First-principles data

compound & symmetry & case & method & calculated band gap [eV] \\
\hline
Ti3Zn2Ga & Cmmm & (100) surface, 4.0 Å film & r2SCAN+SOC & 0.0 \\